Within DFT (r2SCAN), SnTiHfO6 (P4_2nm) (temperature: 300) is found to have a phonon thermal conductivity κph in the direction where it is highest, from the Boltzmann equation with r2SCAN at 300 K of 8.67 W m⁻¹ K⁻¹, a κL (avg., isotopically pure, 300 K, r2SCAN-BTE) of 8.39 W m⁻¹ K⁻¹, a Γ_4ph/Γ_total of heat-carrying phonons at 300 K (r2SCAN, BTE) of 5.8 %, a phonon mean-free-path at a normalised accumulated thermal conductivity of 0.5 at 300 K (Peierls–Boltzmann equation, r²SCAN) of 40.3 nm, an aa component of the lattice thermal conductivity tensor at 300 K (BTE with r2SCAN force constants) of 8.14 W m⁻¹ K⁻¹ and a component of the lattice thermal conductivity tensor along b at 300 K (DFT-r2SCAN, BTE) of 8.14 W m⁻¹ K⁻¹.